Crystal  Symmetry  Theory  K0 [GPa]  observed
Ca3Rh2Cu  P4/mmm  r²SCAN  61  -
Cr2Ni6Pt  C2/m  r²SCAN  198  -
La2PtZn  P2_1/m  r²SCAN  60  -
Ru4AuGa5  P4/mmm  r²SCAN  194  -
ScMgPd  P-62m  r²SCAN  86  -
Ga2O3  Pbcn  r²SCAN  235  Ga2O3 (β, C2/m): bulk modulus 185 GPa (298 K, Voigt average of measured single-crystal stiffnesses)
6H-perovskite Ba3MgSb2O9  -  r²SCAN  111  -
BaScTe2F  P4/mmm  r²SCAN+rVV10  56  -
C12H14Cl4N4O2Pt  P-1  r²SCAN+rVV10  19  -
Au2BiTe  R-3m  r²SCAN+rVV10  89  -
TiAgZn6  P4/mmm  r²SCAN  105  -
MnFe6Al3  P2_1/m  r²SCAN  131  -
Ca2Pd3GaAl4  P-4m2  r²SCAN  87  -
Nb2Rh3Zn  P4/mmm  r²SCAN  218  -
C5H5Cl2CuNO  P21/c  r²SCAN+rVV10  14  -
Hf3SbS8  R-3m  r²SCAN+rVV10  37  -